r²SCAN run on AlOSc2Y in No. 123 finished: states at the Fermi level = 0.74 per eV per atom
r2SCAN+rVV10 run on PbS2Tl2 in No. 164 finished: states at the Fermi level = 0.008 per eV per atom
r²SCAN run on Ca5Mg4 in No. 12 finished: states at the Fermi level = 0.88 per eV per atom
r²SCAN run on CrH6Mg2 in No. 225 finished: states at the Fermi level = 0.18 per eV per atom
r²SCAN run on AlGa2La6 in No. 71 finished: states at the Fermi level = 0.87 per eV per atom
r²SCAN run on Sr2Pt3InAl4 in P-4m2 finished: states at the Fermi level = 0.52 per eV per atom
r²SCAN run on CaLa2Ni6Pt3 in R-3m finished: states at the Fermi level = 0.53 per eV per atom
r²SCAN run on Ge2LaMg4 in No. 136 finished: states at the Fermi level = 0.29 per eV per atom